Formula	Case	Functional	Remark	Result
reaction RhCp(CO)2* + O* → Rh(cyclo[CCHCHCHCH])(CO)2* + OH* on Rh(211) precovered with 7.9 O per nm²	1.78 nm² surface supercell	rev-vdW-DF2	this method missed its lab check on clean surfaces' barriers; the layer rearranges into a higher form than its reference, and a lower one may exist; an adsorbate's ring lies on the surface, and has nearly left its metal; the barrier may be too high, as the path starts above the reactants' lowest state	activation energy relative to the separately adsorbed reactants 1.57 eV
reactant complex of the gas-phase protolysis Ni(acac)2 + HCOOH → Ni(HCOO)(acac) + Hacac	triplet; Hacac: acetylacetone (enol), acac: acetylacetonate	ωB97M-V//ωB97X-D3(BJ) (ωB97X-V for some structures)	not checked against measurements; a ground state's spin is unsure	enthalpy at 298 K with respect to the infinitely separated reactants -80.6 kJ mol⁻¹